First-principles data

DFT-PBEsol gives the band of the antisymmetric deformation of CH3 bonded to Si (6 modes per cell) at the reacting site before the step O-SiMe3* + SiH2Cl2 → O-SiH2Cl* + SiMe3Cl (earlier: SiMe3(NMe2) binds at O-H and loses NMe2 as HNMe2) on SiO2(101) (α-cristobalite, 4.9 single silanols/nm²) (1.6 nm² surface cell) (remark: not checked against measurements; rough, from few k-points) an infrared intensity (per cell, summed over both in-plane directions) of 6.0 km/mol.